First-principles data

We ran PET-OMAD-S (machine-learned potential) on WTaC in P3m1 (remark: without LO-TO splitting) and found that its highest optical phonon frequency at Γ is 669 cm⁻¹. We ran r²SCAN on a nanosheet of vanadium disulfide (under an in-plane biaxial strain of +2.4%) and found that its spin polarization around the Fermi energy is 10.36 %. We ran GGA-PBE on Ag3LiO2 in Ibam and found that its first-shell O bond distance (max.) is 2.150 Å. We ran SCAN on B2NP in R3m (remark: doubtful: it includes the strain energy of another functional's geometry) and found that its ΔEf is -0.37 eV/atom.